Calculated properties

cubic Ti3Cr5 in Im-3m
functional: DFT (PBEsol)
remark: doubtful
heat of formation: 0.1 eV/atom

ZnMnO2F2 in Cmmm
functional: DFT-LDA
magnetization M: 0.5 μ_B/atom